Simulation summary

hexagonal titanium diboride by PBE => lowest optical phonon at the zone centre (negative if imaginary) 510.2 cm⁻¹
NiSc (space group Pm-3m), ε_biax = -1.5% in the (001) plane by r2SCAN => lowest optical phonon at the zone centre (negative if imaginary) 206.5 cm⁻¹
AlAs7Ga4In2 (space group Imm2) by PET-OMat-S+D3(BJ) (machine-learned potential) => lowest optical phonon at the zone centre (negative if imaginary) 38.25 cm⁻¹
boron nitride (space group Fmm2), uniaxial [100] strain of +2.4%, laterally clamped by GFN1-xTB (tight binding) => lowest optical phonon at the zone centre (negative if imaginary) 646.6 cm⁻¹
Y2TiAlO6 (space group P4/mmm) by MACE-MPA-0 (machine-learned potential) => lowest optical phonon at the zone centre (negative if imaginary) -108.9 cm⁻¹
ReO3-type tungstic oxide, (001)-plane biaxial strain: +1%, cell clamped out of plane by AM05 => lowest optical phonon at the zone centre (negative if imaginary) -324.4 cm⁻¹
K2O6SbTa (space group Fm-3m) by r2SCAN => lowest optical phonon at the zone centre (negative if imaginary) 156.6 cm⁻¹
potassium germanium fluoride (space group P-3m1), uniaxial strain ∥ [0001]: +1.5% by PBEsol => lowest optical phonon at the zone centre (negative if imaginary) 72.76 cm⁻¹, mean electronic relative permittivity 2.093, long-wavelength refractive index (mean over directions) 1.447, birefringence (extraordinary less ordinary index) -0.014; vs lab value: unstrained K2GeF6 (P-3m1): refractive index = 1.383 (single crystal, at 589 nm, in the basal plane)
O3Rb2Sn2 (space group R-3m), at the lattice parameters of K2Sn2O3 by r2SCAN => lowest optical phonon at the zone centre (negative if imaginary) 67.53 cm⁻¹
CrB-type calcium monosilicide, at 4 GPa by PBEsol => lowest optical phonon at the zone centre (negative if imaginary) 163.3 cm⁻¹
GaTa (space group P4/mmm) by PET-OMat-S (machine-learned potential) => lowest optical phonon at the zone centre (negative if imaginary) 112.0 cm⁻¹
Ta5Al2C3 (space group R-3m) by SevenNet-l3i5 (machine-learned potential) => lowest optical phonon at the zone centre (negative if imaginary) 39.53 cm⁻¹
AlAuSe2 (space group P3m1) by MACE-MPA-0 (machine-learned potential) => lowest optical phonon at the zone centre (negative if imaginary) 21.35 cm⁻¹
Cu2O (space group Pn-3m) by LDA => lowest optical phonon at the zone centre (negative if imaginary) 62.87 cm⁻¹
MgZnSe2 (space group P-4m2), -0.5% biaxial strain in the (100) plane by PET-MAD-S 1.6 (machine-learned potential) => lowest optical phonon at the zone centre (negative if imaginary) 77.89 cm⁻¹
AsBGaSb (space group P3m1) by SevenNet-l3i5 (machine-learned potential) => lowest optical phonon at the zone centre (negative if imaginary) 57.15 cm⁻¹
In3P2Sb (space group P3m1) by PET-OMAD-S (machine-learned potential) => lowest optical phonon at the zone centre (negative if imaginary) 39.40 cm⁻¹
Al2PAs (space group R3m) by PBE => lowest optical phonon at the zone centre (negative if imaginary) 90.37 cm⁻¹, mean electronic relative permittivity 8.762
ScGaAl2N4 (space group P3m1) by PBEsol => lowest optical phonon at the zone centre (negative if imaginary) 96.72 cm⁻¹, mean electronic relative permittivity 5.630, long-wavelength refractive index (mean over directions) 2.373, birefringence (extraordinary less ordinary index) -0.006
F2HLi (space group R-3m), (0001)-plane biaxial strain: +2%, cell clamped out of plane by PBE => lowest optical phonon at the zone centre (negative if imaginary) 145.8 cm⁻¹, mean electronic relative permittivity 1.880, long-wavelength refractive index (mean over directions) 1.371, birefringence (extraordinary less ordinary index) 0.098; vs lab value: unstrained F2HLi (R-3m): refractive index = 1.319 (at 589 nm, middle principal value)
CSi3 (space group R3m), uniaxial strain ∥ [0001]: -3% by PET-OMAD-S (machine-learned potential) => lowest optical phonon at the zone centre (negative if imaginary) 135.3 cm⁻¹
CdN2 (space group I4/mmm) by PBEsol (remark: doubtful) => lowest optical phonon at the zone centre (negative if imaginary) -61.44 cm⁻¹
MgS3Se2Sn4 (space group Cm) by SevenNet-0 (machine-learned potential) => lowest optical phonon at the zone centre (negative if imaginary) 24.35 cm⁻¹
BeCd2HgTe4 (space group Pmm2) by MACE-MPA-0+D3(BJ) (machine-learned potential) => lowest optical phonon at the zone centre (negative if imaginary) 19.02 cm⁻¹
BiPSe4 (space group Cmcm) by PBEsol => lowest optical phonon at the zone centre (negative if imaginary) -50.64 cm⁻¹
rutile tin(IV) oxide (space group P42/mnm), ε_biax = +1.5% in the (001) plane by PET-OMat-S (machine-learned potential) => lowest optical phonon at the zone centre (negative if imaginary) 103.3 cm⁻¹
BInSb2 (space group R3m) by PET-MAD-S 1.6 (machine-learned potential) => lowest optical phonon at the zone centre (negative if imaginary) 50.85 cm⁻¹
B2NP (space group P3m1) by GFN1-xTB (tight binding) (remark: doubtful: it relaxed to a cell whose proportions differ from the given one's by over 8%) => lowest optical phonon at the zone centre (negative if imaginary) -44.96 cm⁻¹
AsAuSi (space group F-43m), at the lattice parameters of NiSiAs by LDA => lowest optical phonon at the zone centre (negative if imaginary) 246.5 cm⁻¹
MoO9Re2 (space group P4/mmm) by CHGNet 0.3.0 (machine-learned potential) => lowest optical phonon at the zone centre (negative if imaginary) -123.4 cm⁻¹
AlGa2N3 (space group Immm), uniaxial strain ∥ [100]: -2% by PBEsol => lowest optical phonon at the zone centre (negative if imaginary) 173.8 cm⁻¹, mean electronic relative permittivity 6.847
LaGe2 (space group P6/mmm) by LDA => lowest optical phonon at the zone centre (negative if imaginary) 12.80 cm⁻¹